First-principles data

| Compound | Symmetry | Case | Theory | Result |
|---|---|---|---|---|
| Ca3Au4Ge2 | C2/m, monoclinic | - | PET-OMAD-S (machine-learned potential) | Hill shear modulus 27.76 GPa; Hill Young's modulus EH 73.28 GPa; Poisson's ratio from the Hill-averaged bulk and shear moduli 0.320; polycrystalline longitudinal sound velocity 3.385 km s⁻¹; transverse acoustic velocity vT in polycrystalline form 1.743 km s⁻¹; Debye temperature (elastic) 209.7 K |
| SrCa2Te3(001) slab | Immm, orthorhombic | thickness t = 6.8 Å | PET-OMat-S+D3(BJ) (machine-learned potential) | surface energy 0.89 J/m² |